Calculated properties

1. ZrO₂(010) surface (Pnma, #62), thickness t = 3.4 Å: DFT (PBEsol) calculated band gap 4.3 eV [measured: ZrO2 (phase not stated): band gap = 5.8 eV (gate oxide)]